Computed values

| compound | case | method | remark | result |
|---|---|---|---|---|
| wurtzite AlN | H_i-Mg_Al, in its lowest form at each charge | DD-r²SCAN | not checked against measurements | lowest principal value of the elastic dipole (positive if it expands the crystal) (charge 0) 6.9 eV; middle principal value of the elastic dipole (positive if it expands the crystal) (charge 0) 9.4 eV; highest principal value of the elastic dipole (positive if it expands the crystal) (charge 0) 11.1 eV |
| reaction cod* → cyclo[CH2CH2CHCHCH2CHCHCH]* + H* on Al/Ir-terminated IrAl(110) | cod: 1,5-cyclooctadiene | optB88-vdW//rev-vdW-DF2 | the same calculation in rev-vdW-DF2 missed its lab check | activation barrier from the adsorbed reactant 0.88 eV; energy of the transition state relative to the gas-phase reactant -0.79 eV |
| amorphous SiO2 with 4.1 OH per nm² | reaction O-[C3H9Si]* + Hf(OiPr)4 → O-Hf(OiPr)3* + [C3H9Si]OiPr (Hf(OiPr)4 = tetraisopropoxohafnium) at a full inhibitor layer of (dimethylamino)trimethylsilane (bound by SiMe3(NMe2) + H* → SiC3H9* + C2H7N; 2.8 per nm²), 1.45 nm² cell | optB88-vdW//r²SCAN+rVV10 | not checked against measurements; one patch of a glass that a learned potential made; the slab has a lower form | reaction energy (from the separated reactants to the adsorbed products) -1.09 eV |
| clean (110) surface of tungsten | full inhibitor layer of butylphosphonic acid (bound by BuPO3H2 → PC4H10O3* + ½ H2), 1.48 nm² cell, 5.4 molecules per nm² | r²SCAN+rVV10 | this method missed its lab check on layers' densities and losses; its electronic state is in doubt | mean reaction energy per molecule -2.98 eV; reaction energy of putting back the most weakly held molecule -2.58 eV |